Calculated properties

ordered Ge$_{0.875}$Si$_{0.125}$ in Pm, neutral Ge vacancy defect (site 4 of 14), 32-atom simulation cell, Si-rich chemical potentials by PET-OMat-S (machine-learned potential) => energy of formation 2.37 eV
Ti$_{5}$Mo$_{3}$N$_{4}$ in Pmm2, neutral N vacancy defect (next to 5 Mo and 1 Ti), 24-atom supercell, elemental reference states by GAM (remark: doubtful: it includes the strain energy of another functional's geometry) => energy of formation 0.36 eV
K3TeH in Pm-3m, neutral H interstitial, 40-atom cell, from the pure elements by AM05 (remark: doubtful: it includes the strain energy of another functional's geometry) => energy of formation 1.64 eV
ordered In$_{0.375}$Ga$_{0.625}$Sb in P-4m2, neutral In vacancy defect (site 2 of 2), 32-atom supercell, elemental reference states by r2SCAN (remark: doubtful) => energy of formation 2.02 eV